Simulation summary

Q: What does optB88-vdW//rev-vdW-DF2 give for Zn(C₂H₅)₂ on Zn/Mo(110) at an Zn precoverage of 14.3 atoms/nm² (cell cross-section 1.12 nm^2) (remark: the same calculation in rev-vdW-DF2 missed its lab check on clean surfaces)?
A: The adsorption energy (negative values indicate binding) is -0.73 eV.

Q: What does r2SCAN+rVV10//rev-vdW-DF2 give for SiCl₃CH₃ adspecies on the Si termination of CoSi₂(111) (remark: the same calculation in rev-vdW-DF2 missed its lab check)?
A: The adsorption energy (negative values indicate binding) is -0.43 eV and the formation energy relative to CH₄(g), SiH₄(g), HCl(g) and H₂(g) is -2.92 eV.

Q: What does ωB97M-V//r2SCAN+rVV10 give for SiH₄ on GaN(0001) terminated by a 3:1 mix of NH₂ and NH₃ on the top Ga atoms (intact molecule, surface coverage 0.95 nm^-2) (remark: not checked against measurements; the slab has an unscreened polarization field)?
A: The E_ads (negative for stable adsorption) is -0.25 eV.

Q: What does r2SCAN+rVV10 give for C₂H₄ adsorbed on the hydroxylated monoclinic ZrO₂ (1̄11) surface (4.5 bridging OH/nm²) (intact molecule, surface coverage 0.75 nm^-2) (remark: not checked against measurements)?
A: The E_ads (negative for stable adsorption) is -0.56 eV.

Task: estimate the HSE06-D3//r2SCAN+rVV10 result for CF4 adsorbed on amorphous HfO2 with 6.7 OH per nm² (coverage 0.84 per nm², intact) (remark: not checked against measurements; one small patch, and a learned potential made the glass).
Answer: E_ads (negative for stable adsorption) -0.28 eV

Task: estimate the optB88-vdW//rev-vdW-DF2 result for Mo(C₆H₆)₂ adspecies on the Si termination of tetragonal MoSi₂(112) (remark: the same calculation in rev-vdW-DF2 missed its lab check).
Answer: adsorption energy (negative values indicate binding) -1.17 eV and formation energy w.r.t. Mo(s) + CH₄(g) + H₂(g) 12.98 eV

Q: What does r2SCAN+rVV10//rev-vdW-DF2 give for N₂/Pt(111) (remark: the same calculation in rev-vdW-DF2 missed its lab check)?
A: The adsorption energy (negative values indicate binding) is -0.45 eV and the E_form using NH₃ gas and H₂ gas as references is 1.54 eV.

Task: estimate the r2SCAN+rVV10 result for Hf(OiPr)4 adsorbed on Ru(0001), with a full layer of H in fcc hollows (intact molecule, surface coverage 0.63 nm^-2) (remark: not checked against measurements; counts from the monomer, though the vapour can be largely dimers).
Answer: E_ads (negative for stable adsorption) -1.26 eV

Task: estimate the rev-vdW-DF2//r2SCAN+rVV10 result for SiH3(NMe2) adsorbed on a free sheet of graphene (intact molecule, surface coverage 0.77 nm^-2) (remark: not checked against measurements).
Answer: E_ads (negative for stable adsorption) -0.45 eV

Q: What does RPBE-D3//r2SCAN+rVV10 give for SiH3(NEt2) adsorbed on bare anatase TiO2(101) (intact molecule, surface coverage 0.86 nm^-2) (remark: not checked against measurements)?
A: The E_ads (negative for stable adsorption) is -0.97 eV.

Task: estimate the r2SCAN+rVV10 result for atomic F adsorbed on bare α-quartz SiO2(0001), closed by siloxane bridges (coverage 0.70 per nm²) (remark: not checked against measurements; a bond of the surface opens).
Answer: E_ads (negative for stable adsorption) -2.11 eV and E_ad referenced to 0.5 F₂ -1.25 eV

Q: What does ωB97M-V//r2SCAN+rVV10 give for SiH₂I₂/Si(100)-(2×1)-F (one F bonded to each dimer atom) (intact molecule, surface coverage 0.85 nm^-2) (remark: not checked against measurements; at best metastable, as a reacted form is lower in r2SCAN+rVV10)?
A: The E_ads (negative for stable adsorption) is -0.44 eV.

Q: What does optB88-vdW//rev-vdW-DF2 give for adsorbed CoH(PF₃)₄ on Co/Si-terminated CoSi(100) (remark: the same calculation in rev-vdW-DF2 missed its lab check)?
A: The adsorption energy (negative values indicate binding) is -0.95 eV and the formation energy w.r.t. Co(s) + HF(g) + PH₃(g) + H₂(g) is -9.15 eV.

Task: estimate the RPA+rSE@PBEsol//r2SCAN+rVV10 result for H₂O on wurtzite ZnO(0001) hydroxylated with 5.6 bridging OH per square nanometre (intact molecule, surface coverage 0.92 nm^-2) (remark: not checked against measurements; the slab has an unscreened polarization field; a bond of the surface opens).
Answer: E_ads (negative for stable adsorption) -1.02 eV

Task: estimate the RPA@PBEsol//r2SCAN+rVV10 result for adsorption system of SiH₄ on hydroxylated Y₂O₃(111) (bixbyite), 3.1 bridging OH nm^-2 (intact molecule, surface coverage 0.52 nm^-2) (remark: not checked against measurements).
Answer: E_ads (negative for stable adsorption) -0.62 eV

Task: estimate the r2SCAN+rVV10 result for HfCl₄ adsorbed on H-terminated 4H-SiC(0001), with one H on each top Si atom (intact molecule, surface coverage 1.02 nm^-2) (remark: not checked against measurements).
Answer: E_ads (negative for stable adsorption) -0.32 eV

Task: estimate the ωB97M-V//r2SCAN+rVV10 result for Mo(CO)6 adsorbed on bare Cu2O(111) (coverage 0.81 per nm², intact) (remark: not checked against measurements; partly dissociated, with a bond stretched by over 18%; a bond of the surface opens).
Answer: E_ads (negative for stable adsorption) -0.72 eV

Task: estimate the optB88-vdW//rev-vdW-DF2 result for AlH2(acac) adsorbed on Al-terminated RuAl(100) (acac: acetylacetonate) (remark: the same calculation in rev-vdW-DF2 missed its lab check).
Answer: adsorption energy (negative values indicate binding) -3.00 eV and formation energy w.r.t. Al(s) + CH₄(g) + H₂O(g) + H₂(g) 0.89 eV

Task: estimate the RPBE//rev-vdW-DF2 result for adsorbed HF on Si/Ti-terminated Ti₅Si₃(0001) (remark: the same calculation in rev-vdW-DF2 missed its lab check; the program warned about an electronic state).
Answer: adsorption energy (negative values indicate binding) -0.26 eV

Task: estimate the r2SCAN+rVV10 result for SiH2(NMe2)2 adsorbed on Ir(111), with a quarter layer of O in fcc hollows (2×2) (intact molecule, surface coverage 0.98 nm^-2) (remark: not checked against measurements; at best metastable, as a reacted form is lower in r2SCAN+rVV10).
Answer: E_ads (negative for stable adsorption) -1.83 eV

Task: estimate the rev-vdW-DF2//r2SCAN+rVV10 result for Cl₂ on bare alpha-Al₂O₃(0001) (intact molecule, surface coverage 0.73 nm^-2) (remark: not checked against measurements; at best metastable, as a reacted form is lower in r2SCAN+rVV10).
Answer: E_ads (negative for stable adsorption) -0.64 eV

Task: estimate the rev-vdW-DF2//r2SCAN+rVV10 result for adsorbed NH₂ on clean GaAs(110) (intact molecule, surface coverage 0.74 nm^-2) (remark: the same calculation in r2SCAN+rVV10 missed its lab check).
Answer: E_ads (negative for stable adsorption) -1.92 eV

Q: What does optB88-vdW//rev-vdW-DF2 give for TaI₄ adspecies on the Si termination of TaSi₂(101̄2) (remark: the same calculation in rev-vdW-DF2 missed its lab check)?
A: The adsorption energy (negative values indicate binding) is -3.58 eV and the formation energy w.r.t. Ta(s) + HI(g) + H₂(g) is -5.93 eV.

Q: What does optB88-vdW//rev-vdW-DF2 give for W(CH₃)₆/W(110) (remark: the same calculation in rev-vdW-DF2 missed its lab check)?
A: The adsorption energy (negative values indicate binding) is -0.88 eV and the formation energy w.r.t. W(s) + CH₄(g) + H₂(g) is 6.12 eV.

Task: estimate the RPBE-D3//r2SCAN+rVV10 result for H₂O on the pristine TiO₂-terminated (001) surface of tetragonal SrTiO₃ (intact molecule, surface coverage 0.83 nm^-2) (remark: the real surface's reconstruction is left out).
Answer: E_ads (negative for stable adsorption) -0.75 eV

Task: estimate the rev-vdW-DF2//r2SCAN+rVV10 result for Si(OEt)4 adsorbed on bare InP(110) (intact molecule, surface coverage 0.68 nm^-2) (remark: the same calculation in r2SCAN+rVV10 missed its lab check).
Answer: E_ads (negative for stable adsorption) -1.17 eV

Q: What does ωB97M-V//r2SCAN+rVV10 give for SiMe3(NHSiMe3) adsorbed on a free monolayer of h-BN (intact molecule, surface coverage 0.74 nm^-2) (remark: not checked against measurements)?
A: The E_ads (negative for stable adsorption) is -0.60 eV.

Task: estimate the RPA@PBEsol//r2SCAN+rVV10 result for atomic O adsorbed on bare C54-TiSi2(001) (0.64/nm² coverage) (remark: not checked against measurements; the thin slab distorts; the surface is metastable, as it has a lower form).
Answer: E_ads (negative for stable adsorption) -6.30 eV

Task: estimate the r2SCAN+rVV10//rev-vdW-DF2 result for P(CH₃)₃/θ-CuAl₂(001) (Al-terminated) (remark: the same calculation in rev-vdW-DF2 missed its lab check).
Answer: adsorption energy (negative values indicate binding) -1.32 eV and E_form (ref. CH₄(g), PH₃(g), H₂(g)) 0.18 eV

Q: What does ωB97M-V//r2SCAN+rVV10 give for MoCl5 adsorbed on bare monoclinic WO3(001) (coverage 0.92 per nm², intact) (remark: not checked against measurements)?
A: The E_ads (negative for stable adsorption) is -1.31 eV.

Task: estimate the optB88-vdW//rev-vdW-DF2 result for SiI₃OC(CH₃)(CHC(CH₃)(O)) adsorbed on Ni/Si-terminated NiSi(111) (remark: the same calculation in rev-vdW-DF2 missed its lab check; a lower, chelated state may have been missed).
Answer: adsorption energy (negative values indicate binding) -2.51 eV and formation energy relative to CH₄(g), H₂O(g), SiH₄(g), HI(g) and H₂(g) 0.19 eV

Task: estimate the r2SCAN+rVV10 result for BuPO3H2 adsorbed on bare Cu(111) (intact molecule, surface coverage 0.67 nm^-2) (remark: this method missed its lab check).
Answer: E_ads (negative for stable adsorption) -1.35 eV